Formula, Symmetry, Case, Theory, Result
Zr5RuSb3, P6_3/mcm, "lead atom occupying an antimony lattice site, 1 in 12", r2SCAN meta-GGA, ΔE_sub 0.64 eV
RuCo2Ni3Al6, I4mm, "neutral nickel vacancy defect (site 2 of 3), 24-atom cell, from the pure elements", PET-OMat-S (machine-learned potential), E_f 1.59 eV